Calculated properties

gaseous SiF(NMe2), name: (dimethylamido)fluorosilicon | binary-encounter-Bethe (BEB) theory on G0W0 levels//ωB97X-D3(BJ) (remark: this method missed its lab check) | peak electron-impact total ionization cross section (TICS): 12.4 Å²
intermediate in the aqueous cleavage of the Si-O bond of Si(OSiH3)(CH3)2-OSiH3 (a cluster model of a low-k organosilicate) by OH⁻ with N(CH3)4⁺, 3 further explicit waters, etchant at 1 mol/L, its parts already together, associative path; at this point: adduct | ωB97M-V/SMD//B3LYP-D4 | Wiberg bond index (WBI) for the Si-O bond to the departing group: 0.43 | IAO charge on the central Si atom: 1.64 e | intrinsic atomic orbital (IAO) charge of the departing oxygen: -1.02 e
pristine (001) facet of m-HfO₂, Cl atom (bonded to Hf) of intact adsorbed HfCl4, coverage 0.95 per nm² | HSE06 ΔSCF on r2SCAN+rVV10 geometries (remark: not checked against measurements; the surface is metastable, as it has a lower form; partly dissociated, with a bond stretched by over 18%; a bond of the surface opens) | Cl 2p3/2 BE shift (reference: Cl attached to Hf in HfCl₄ vapor): -2.39 eV
monoclinic ZrO₂, substitutional fluorine on the oxygen site adjacent to substitutional scandium on the zirconium site (F_O–Sc_Zr), charge 0, on the O site with 3 Zr at 2.05 to 2.16 Å, atom: F with 2 Zr at 2.16 to 2.28 Å, 1 Sc at 2.18 Å and 4 O at 2.53 to 2.77 Å, part of the defect | r²SCAN | ground-state Bader charge of F: -0.80 e